DFT results

HSEsol run on V2W (space group P-3m1), (10-10) surface, 7.3 Å film (remark: doubtful: it includes the strain energy of another functional's geometry) finished: surface energy γ = 3.32 J m⁻²